{"compound": "VBBiO", "space_group": "P4/nmm", "method": "PBEsol+DMFT", "largest local d moment surviving at long times in the paramagnet [μ_B]": 1.989, "largest instantaneous d-shell moment m_inst [μ_B]": 2.360}
{"compound": "zirconium nickel germanide ZrNi₃Ge₂", "space_group": "P6₃/mmc", "method": "PBEsol+DMFT", "largest local d moment surviving at long times in the paramagnet [μ_B]": 0.074, "largest instantaneous d-shell moment m_inst [μ_B]": 1.009, "quasiparticle mass enhancement factor m*/mb": 1.215}
{"compound": "Fe-Al-Sn compound FeAlSn", "space_group": "I4mm", "method": "PBEsol+DMFT", "largest local d moment surviving at long times in the paramagnet [μ_B]": 0.901, "largest instantaneous d-shell moment m_inst [μ_B]": 1.845, "quasiparticle mass enhancement factor m*/mb": 2.888}
{"compound": "Ru2Ni9As", "space_group": "P4/mmm", "method": "PBEsol+DMFT", "largest local d moment surviving at long times in the paramagnet [μ_B]": 0.477, "largest instantaneous d-shell moment m_inst [μ_B]": 1.583, "quasiparticle mass enhancement factor m*/mb": 1.631}
{"compound": "barium lanthanum ruthenium oxide Ba₂LaRuO₆", "space_group": "R3̄", "system": "+0.8% uniaxial strain parallel to [11̄00]", "method": "PBEsol+DMFT", "largest local d moment surviving at long times in the paramagnet [μ_B]": 2.386, "largest instantaneous d-shell moment m_inst [μ_B]": 2.699}
{"compound": "cubic SrVO₃", "space_group": "Pm3̄m", "system": "under +6.75% shear between [110] and [001]", "method": "PBEsol+DMFT", "largest local d moment surviving at long times in the paramagnet [μ_B]": 0.403, "largest instantaneous d-shell moment m_inst [μ_B]": 1.576, "quasiparticle mass enhancement factor m*/mb": 1.636}
{"compound": "MgMn₄S₃Se₂", "space_group": "R3m", "system": "cell parameters taken from MgCd₄S₃Se₂", "method": "PBEsol+DMFT", "largest local d moment surviving at long times in the paramagnet [μ_B]": 4.842, "largest instantaneous d-shell moment m_inst [μ_B]": 4.858}
{"compound": "Ir-Ni compound Ir₂Ni", "space_group": "P3̄m1", "method": "PBEsol+DMFT", "largest local d moment surviving at long times in the paramagnet [μ_B]": 0.157, "largest instantaneous d-shell moment m_inst [μ_B]": 1.051, "quasiparticle mass enhancement factor m*/mb": 1.274}
{"compound": "Ni3Zn", "space_group": "I4/mmm", "method": "PBEsol+DMFT", "largest local d moment surviving at long times in the paramagnet [μ_B]": 0.252, "largest instantaneous d-shell moment m_inst [μ_B]": 0.997, "quasiparticle mass enhancement factor m*/mb": 1.951}
{"compound": "copper chromium selenide CuCr₅Se₈", "space_group": "F4̄3m", "system": "(001)-plane biaxial strain: +1.2%", "method": "PBEsol+DMFT", "largest local d moment surviving at long times in the paramagnet [μ_B]": 3.917, "largest instantaneous d-shell moment m_inst [μ_B]": 4.068}
{"compound": "barium niobium phosphide BaNbP₂", "space_group": "R3̄m", "method": "PBEsol+DMFT", "largest local d moment surviving at long times in the paramagnet [μ_B]": 0.234, "largest instantaneous d-shell moment m_inst [μ_B]": 1.728, "quasiparticle mass enhancement factor m*/mb": 1.140}
{"compound": "chromium carbide CrC", "space_group": "I4₁/amd", "system": "cell parameters taken from CrB", "method": "PBEsol+DMFT", "remark": "doubtful: a control may not isolate what it is meant to, or may not be quite as described", "largest local d moment surviving at long times in the paramagnet [μ_B]": 0.400, "largest instantaneous d-shell moment m_inst [μ_B]": 1.903, "quasiparticle mass enhancement factor m*/mb": 1.369}
{"compound": "ZrNb3Se8", "space_group": "R-3m", "method": "PBEsol+DMFT", "largest local d moment surviving at long times in the paramagnet [μ_B]": 0.175, "largest instantaneous d-shell moment m_inst [μ_B]": 1.706, "quasiparticle mass enhancement factor m*/mb": 1.116}
{"compound": "Co-Ir-Ni-Ga compound Co₂IrNi₃Ga₂", "space_group": "P4̄m2", "method": "PBEsol+DMFT", "largest local d moment surviving at long times in the paramagnet [μ_B]": 1.005, "largest instantaneous d-shell moment m_inst [μ_B]": 1.649, "quasiparticle mass enhancement factor m*/mb": 2.173}
{"compound": "lead ruthenium tantalum oxide Pb₂RuTaO₆", "space_group": "P4/mmm", "method": "PBEsol+DMFT", "largest local d moment surviving at long times in the paramagnet [μ_B]": 0.542, "largest instantaneous d-shell moment m_inst [μ_B]": 1.347, "quasiparticle mass enhancement factor m*/mb": 1.839}
{"compound": "silver indium nickel fluoride Ag₂InNiF₈", "space_group": "P2/m", "method": "PBEsol+DMFT", "largest local d moment surviving at long times in the paramagnet [μ_B]": 1.890, "largest instantaneous d-shell moment m_inst [μ_B]": 1.919}
{"compound": "CaMgCo2Si2", "space_group": "P-3m1", "method": "PBEsol+DMFT", "largest local d moment surviving at long times in the paramagnet [μ_B]": 0.194, "largest instantaneous d-shell moment m_inst [μ_B]": 1.337, "quasiparticle mass enhancement factor m*/mb": 1.349}
{"compound": "titanium aluminum oxide TiAlO₃", "space_group": "Pnma", "system": "+4.5% biaxial (001) strain at constant perpendicular cell length", "method": "PBEsol+DMFT", "largest local d moment surviving at long times in the paramagnet [μ_B]": 0.975, "largest instantaneous d-shell moment m_inst [μ_B]": 1.317}
{"compound": "Ti4VN4", "space_group": "I4/m", "method": "PBEsol+DMFT", "largest local d moment surviving at long times in the paramagnet [μ_B]": 0.660, "largest instantaneous d-shell moment m_inst [μ_B]": 1.961, "quasiparticle mass enhancement factor m*/mb": 1.458}
{"compound": "Sc-Rh-Pd compound Sc₅Rh₄Pd", "space_group": "P4/mmm", "method": "PBEsol+DMFT", "largest local d moment surviving at long times in the paramagnet [μ_B]": 0.034, "largest instantaneous d-shell moment m_inst [μ_B]": 1.175, "quasiparticle mass enhancement factor m*/mb": 1.043}
{"compound": "Sr2CuO3", "space_group": "Immm", "method": "PBEsol+DMFT", "largest local d moment surviving at long times in the paramagnet [μ_B]": 0.142, "largest instantaneous d-shell moment m_inst [μ_B]": 0.759, "quasiparticle mass enhancement factor m*/mb": 1.610}
{"compound": "V-Mn-Co-Ga compound VMnCo₄Ga₂", "space_group": "R3̄m", "system": "R3̄m site ordering, fraction of unlike pairs = 50%", "method": "PBEsol+DMFT", "largest local d moment surviving at long times in the paramagnet [μ_B]": 3.344, "largest instantaneous d-shell moment m_inst [μ_B]": 3.538}
{"compound": "Fe-Al-Pt compound Fe₉Al₂Pt", "space_group": "P3̄m1", "system": "cell parameters taken from Fe₉Al₂In", "method": "PBEsol+DMFT", "largest local d moment surviving at long times in the paramagnet [μ_B]": 1.707, "largest instantaneous d-shell moment m_inst [μ_B]": 2.313, "quasiparticle mass enhancement factor m*/mb": 4.182}
{"compound": "yttrium manganese tin silicide YMn₂SnSi", "space_group": "I4mm", "system": "-1% uniaxial strain parallel to [110]", "method": "PBEsol+DMFT", "largest local d moment surviving at long times in the paramagnet [μ_B]": 2.336, "largest instantaneous d-shell moment m_inst [μ_B]": 2.849}
{"compound": "yttrium nickel manganese germanide Y₂Ni₃MnGe₄", "space_group": "P4̄m2", "method": "PBEsol+DMFT", "largest local d moment surviving at long times in the paramagnet [μ_B]": 2.411, "largest instantaneous d-shell moment m_inst [μ_B]": 2.917}
{"compound": "MnNiSe2O8", "space_group": "P-3m1", "method": "PBEsol+DMFT", "remark": "not the ground state", "largest local d moment surviving at long times in the paramagnet [μ_B]": 4.894, "largest instantaneous d-shell moment m_inst [μ_B]": 4.904}
{"compound": "CaLaPt₂Ni₆B₂", "space_group": "P6/mmm", "method": "PBEsol+DMFT", "largest local d moment surviving at long times in the paramagnet [μ_B]": 0.060, "largest instantaneous d-shell moment m_inst [μ_B]": 1.014, "quasiparticle mass enhancement factor m*/mb": 1.218}
{"compound": "beryllium manganese telluride BeMn₃Te₄", "space_group": "P4̄m2", "system": "+2.25% uniaxial strain parallel to [110]", "method": "PBEsol+DMFT", "largest local d moment surviving at long times in the paramagnet [μ_B]": 4.801, "largest instantaneous d-shell moment m_inst [μ_B]": 4.821}
{"compound": "Ta-Ru-Cu compound Ta₃Ru₄Cu", "space_group": "Pmmm", "method": "PBEsol+DMFT", "largest local d moment surviving at long times in the paramagnet [μ_B]": 0.076, "largest instantaneous d-shell moment m_inst [μ_B]": 1.494, "quasiparticle mass enhancement factor m*/mb": 1.087}
{"compound": "Rh-Co-Pt-Al compound Rh₂CoPtAl₄", "space_group": "R3̄m", "system": "(0001)-plane biaxial strain: +2%", "method": "PBEsol+DMFT", "largest local d moment surviving at long times in the paramagnet [μ_B]": 0.637, "largest instantaneous d-shell moment m_inst [μ_B]": 1.427, "quasiparticle mass enhancement factor m*/mb": 1.697}
{"compound": "Pd-Ni compound PdNi₂", "space_group": "P3̄m1", "method": "PBEsol+DMFT", "largest local d moment surviving at long times in the paramagnet [μ_B]": 0.489, "largest instantaneous d-shell moment m_inst [μ_B]": 1.051, "quasiparticle mass enhancement factor m*/mb": 2.776}
{"compound": "Ti-Ir-Co-Cu compound TiIrCoCu", "space_group": "Pmmm", "method": "PBEsol+DMFT", "largest local d moment surviving at long times in the paramagnet [μ_B]": 0.498, "largest instantaneous d-shell moment m_inst [μ_B]": 1.589, "quasiparticle mass enhancement factor m*/mb": 1.561}